First-principles data

the gas-phase abstraction Sc(acac)3 + CH3 → Sc(CH3C(O)CHC(CH2)O)(acac)2 + CH4 (acac: acetylacetonate) was studied in ωB97X-D3(BJ), where its Sc Hirshfeld charge (first product) equals 0.53 e, its distance between the newly bonded C and H atoms in the second product equals 1.10 Å, its MBO(C–H) for the new bond in the second product equals 1.00 and its partial atomic charge of carbon in the second product (Hirshfeld method) equals -0.17 e.